Simulation summary

| Formula | Symmetry | Case | Method | Remark | Result |
|---|---|---|---|---|---|
| h-boron nitride | P6<sub>3</sub>/mmc | Ca<sub>B</sub> center, each chemical potential set to the energy per atom of the pure element | r2SCAN+rVV10 with HSE06 band edges | not converged with the cell's size; not checked against measurements | formation energy for E<sub>F</sub> in the middle of the band gap 5.32 eV; equilibrium charge state for a mid-gap Fermi level -1 e |
| hydroxylated α-Al2O3(0001), with 15.3 bridging OH per nm² | - | O atom (in C2H6AlO3; bonded to O and Al; accepting an H bond from O) of the adsorbed product of the step O-AlMe2* + O3 → O-AlMe(OOOMe)* (earlier: AlMe3 monomer binds at O-H and loses Me as CH4), coverage 0.73 per nm² | HSE06 ΔSCF on r2SCAN+rVV10 geometries | its lab check passed, but had no case like this; the product may have lower forms | O 1s core-level binding energy (CLBE, from the surface's pre-adsorption vacuum level, aligned to one measured peak) 535.98 eV; oxygen 1s core-electron binding energy shift (ΔCEBE) from the same level in the substrate 1.82 eV |